{"compound": "bare InP(110) slab", "system": "recoil ejection of P from the surface, P held by 3 P-In bonds to the surface, 0.01 Å below the outermost atom, knocked at 50° to the outward normal with a random open azimuth, 6.967 eV recoil, single trajectory, 1.47 nm² slab cell, 0 K", "method": "r2SCAN molecular dynamics", "backward pull on the P atom 127.93 fs into the trajectory [eV/Å]": 0.33}